Computed values

zinc-blende BN, $\mathrm{P_{B}}$, charge state +2 by DFT (PBEsol) => P–N distance to the 4 nearest N neighbors 1.63 Å, harmonic phosphorus–nitrogen stretch constant for the 4 closest nitrogen atoms 24.1 eV/Å²
β-Si$_{3}$N$_{4}$ [#176], $\mathrm{P_{Si}}$, charge state -1, P relaxed off-center, resembling an interstitial–vacancy pair by HSE06 hybrid DFT (remark: its small supercell probably lowers the symmetry) => d(P–N) for the nearest N atom among the neighbours of P and of its original site 1.71 Å, k$_{stretch}$(P–N) for the N closest to P among those adjacent to it or to its initial site 15.3 eV/Å², d(P–N) for the 2nd–3rd closest N neighboring P or its starting site 1.76 Å, spring constant for stretching between phosphorus and each of the 2nd through 3rd closest nitrogen atoms adjacent to it or to its initial position 11.2 eV/Å², d(P–N) for the 4th closest N atom among the neighbours of P and of its initial site 3.22 Å, P–N stretching force constant for the 4th nearest N among the neighbors of P and of its initial site -0.9 eV/Å²